TaZr2 (Cmmm, orthorhombic) | PBEsol (remark: without LO-TO splitting) | highest optical phonon frequency at Γ: 183 1/cm